Simulation summary

We ran r2SCAN on La₂CeSn₃Bi₆ in C2/m and found that its bulk modulus B0 is 56 GPa.